Simulation summary

At the HSE06 level, LT-Mo2ZrO8 shows a theoretical Eg (direct) of 4.78 eV.